DFT results

Task: estimate the HSE06 result for B2 CdO.
Answer: heat of formation -0.57 eV atom⁻¹
In the lab, CdO (fcc, Fm-3m) shows a formation enthalpy of -258.2 kJ/mol (298 K).

Task: estimate the r²SCAN result for GaPt5P (P4/mmm).
Answer: heat of formation -0.50 eV atom⁻¹